Computed values

We ran DFT-r2SCAN on InRhBa5 (C2/c) and found that its E_f is -0.27 eV/atom.
When Ni4Ta5As4 (I4/m) is calculated with DFT-r2SCAN, the E_f is -0.46 eV/atom.
We ran DFT-r2SCAN on YAg3Se3 (R-3) and found that its E_f is -0.85 eV/atom.
When Ta4ZrS8 (P63/mmc) is calculated with DFT-r2SCAN, the E_f is -1.41 eV/atom.
When C13H7F4N (P21) is calculated with r²SCAN+rVV10, the E_f is -0.29 eV/atom.
When Au6ZrMg (C2/m) is calculated with DFT-r2SCAN, the E_f is -0.45 eV/atom.
When CoPaTe2 (P1) is calculated with r²SCAN+rVV10, the E_f is -0.68 eV/atom.
When BiAg2SbTe4 (I-4m2) is calculated with r²SCAN+rVV10, the E_f is -0.10 eV/atom.
We ran r²SCAN+rVV10 on Ag2NaRbSe2 (P-3m1) and found that its E_f is -0.75 eV/atom.
When PdLa2Sr (Cmcm) is calculated with DFT-r2SCAN, the E_f is -0.35 eV/atom.
When Cs3Pm2BiS6 (C2/m) is calculated with r²SCAN+rVV10, the E_f is -1.75 eV/atom.
We ran r²SCAN+rVV10 on K2AgPu2S6 (C2/m) and found that its E_f is -1.39 eV/atom.
When Sc2Pd2Si (C2/c) is calculated with DFT-r2SCAN, the E_f is -0.92 eV/atom.
We ran DFT-r2SCAN on D019 Co3Cr and found that its E_f is 0.14 eV/atom.
When Rh6Mg5Ca (Immm) is calculated with DFT-r2SCAN, the E_f is -0.40 eV/atom.
We ran DFT-r2SCAN on Li2RbBN2 (I4/mmm) and found that its E_f is -0.81 eV/atom.
We ran r²SCAN+rVV10 on C7H2BrF4NO (P-1) and found that its E_f is -0.49 eV/atom.
When ZnMg14Sb (P-6m2) is calculated with DFT-r2SCAN, the E_f is -0.03 eV/atom.
When NdTlSiS4 (P21/m) is calculated with r²SCAN+rVV10, the E_f is -1.37 eV/atom.
We ran r²SCAN+U+rVV10 on Mn7Sb10O18Br8 (P-1) and found that its E_f is -1.54 eV/atom.
When Ag2PdBa (Cmcm) is calculated with DFT-r2SCAN, the E_f is -0.31 eV/atom.
We ran r²SCAN+rVV10 on C6H5CuOS (P212121) and found that its E_f is -0.13 eV/atom.
We ran DFT-r2SCAN on Fe2WV (P4/mmm) and found that its E_f is 0.09 eV/atom.
We ran r²SCAN+U on BaFeP2O8 (C2/m) and found that its E_f is -2.47 eV/atom.
When GeI3Cl (Pmn21) is calculated with r²SCAN+rVV10, the E_f is -0.48 eV/atom.
When TaAmK5P4 (Cc) is calculated with r²SCAN+rVV10, the E_f is -0.72 eV/atom.
We ran DFT-r2SCAN on AlMgSrBa (F-43m) and found that its E_f is -0.07 eV/atom.
We ran DFT-r2SCAN on Sn2CeS4 (Cmcm) and found that its E_f is -1.08 eV/atom.
We ran DFT-r2SCAN on Pd3BaGe (Imma) and found that its E_f is -0.65 eV/atom.
We ran DFT-r2SCAN on AuScY2C (P4/mmm) and found that its E_f is -0.61 eV/atom.
When Ca2CuSb2 (Cmc21) is calculated with r²SCAN+rVV10, the E_f is -0.81 eV/atom.
We ran DFT-r2SCAN on Ag2Mo3OSe6 (P-62m) and found that its E_f is -0.29 eV/atom.